* TiRu6Si5 in Cmmm, +1% uniaxial strain along [010]: OFR2 electronic density of states near the Fermi level (within about 0.4 eV) 0.191 states/eV per atom
* MgV2O4 in Cmcm, no. 63, no spin: HSE06 electronic density of states near the Fermi level (within about 0.4 eV) 0.290 states/eV per atom
* MgLaPtIn3 in Pmma, no. 51, -3% biaxial strain in the (001) plane: PBEsol electronic density of states near the Fermi level (within about 0.4 eV) 0.360 states/eV per atom, strain energy per atom 22.03 meV atom⁻¹, average in-plane stress (tensile positive) -5.349 GPa
* Ta2WVTe8 in P3m1, no. 156: GAM (remark: doubtful) electronic density of states near the Fermi level (within about 0.4 eV) 0.547 states/eV per atom
* Pt6In8Si in R-3, no. 148: r2SCAN electronic density of states near the Fermi level (within about 0.4 eV) 0.234 states/eV per atom
* La2Pt8NiPd in P6/mmm, no. 191, +2% biaxial strain in the (10-10) plane, other dimensions held: r2SCAN electronic density of states near the Fermi level (within about 0.4 eV) 0.716 states/eV per atom, strain energy per atom 18.25 meV atom⁻¹, average in-plane stress (tensile positive) 7.523 GPa
* NbRu3O8 in C2/m, no. 12, -1% biaxial strain in the (001) plane: PBEsol electronic density of states near the Fermi level (within about 0.4 eV) 0.710 states/eV per atom, strain energy per atom 1.571 meV atom⁻¹, average in-plane stress (tensile positive) -1.856 GPa
* WMo2TiSe8 in P3m1, no. 156: rVV10 electronic density of states near the Fermi level (within about 0.4 eV) 0.198 states/eV per atom
* VMo2Si3C6 in P3m1, no. 156, +2% uniaxial strain along [1-100]: r2SCAN electronic density of states near the Fermi level (within about 0.4 eV) 0.298 states/eV per atom, strain energy per atom 4.288 meV atom⁻¹, σ_uniaxial (tensile > 0) 6.055 GPa
* Nb2RuIrO8 in Imm2, no. 44, +1% biaxial strain in the (001) plane: TPSS electronic density of states near the Fermi level (within about 0.4 eV) 0.244 states/eV per atom, spin polarisation of the electronic states near the Fermi level -30.74 %, largest atomic spin magnetic moment 0.633 Bohr magnetons
* Mg4Ag2Au4InHg in P2/m, no. 10: AM05 electronic density of states near the Fermi level (within about 0.4 eV) 0.256 states/eV per atom
* Ti6ZnSn in P4/mmm, -2% uniaxial strain along [001]: r2SCAN electronic density of states near the Fermi level (within about 0.4 eV) 1.223 states/eV per atom, strain energy per atom 1.967 meV atom⁻¹, σ_uniaxial (tensile > 0) -1.405 GPa
* Pb4Si7C in Pm, no. 6: HSE06 electronic density of states near the Fermi level (within about 0.4 eV) 0.162 states/eV per atom
* Nb3WTe2S2Se4 in Pm, no. 6: rev-vdW-DF2 electronic density of states near the Fermi level (within about 0.4 eV) 0.665 states/eV per atom
* AuCu5 in Pmmn, no. 59, -0.75% uniaxial strain along [001]: r2SCAN electronic density of states near the Fermi level (within about 0.4 eV) 0.287 states/eV per atom, strain energy per atom 0.171 meV atom⁻¹, σ_uniaxial (tensile > 0) -1.208 GPa
* CoIrPt4Al8 in C2/m, -0.8% biaxial strain in the (010) plane: optPBE-vdW electronic density of states near the Fermi level (within about 0.4 eV) 0.199 states/eV per atom
* VW3S4Te4 in P3m1, no. 156: PBEsol electronic density of states near the Fermi level (within about 0.4 eV) 0.464 states/eV per atom, spin polarisation of the electronic states near the Fermi level -1.30 %
* Ag12In3Au in Fmm2, no. 42: PBEsol (remark: doubtful: the average over energy may be far from the value at the Fermi level itself, and can even change the other way) electronic density of states near the Fermi level (within about 0.4 eV) 0.285 states/eV per atom
* Co2NiIr2Al5 in P1, P1 order: r2SCAN+rVV10 (remark: doubtful: a missing or small moment may come from starting with too little spin, or none) electronic density of states near the Fermi level (within about 0.4 eV) 0.387 states/eV per atom
* SnPt2MoSe8 in P2/m, no. 10: r2SCAN electronic density of states near the Fermi level (within about 0.4 eV) 0.337 states/eV per atom
* Ba3Mg6Pt3Ag2Au in Fmm2, -1.5% biaxial strain in the (010) plane: HSE06 (remark: doubtful: the average over energy may be far from the value at the Fermi level itself, and can even change the other way) electronic density of states near the Fermi level (within about 0.4 eV) 0.373 states/eV per atom
* HfCoSi in Pnma, +2% biaxial strain in the (010) plane: WC electronic density of states near the Fermi level (within about 0.4 eV) 0.690 states/eV per atom
* Sn5SSe8Te in P3m1, on the lattice of Pt5SSe8Te: LDA electronic density of states near the Fermi level (within about 0.4 eV) 0.262 states/eV per atom
* BiNb2Te3 in P-3m1, no. 164, on the lattice of BiSb2Te3: SCAN+rVV10 (remark: doubtful: a control may not isolate what it is meant to, or may not be quite as described) electronic density of states near the Fermi level (within about 0.4 eV) 0.521 states/eV per atom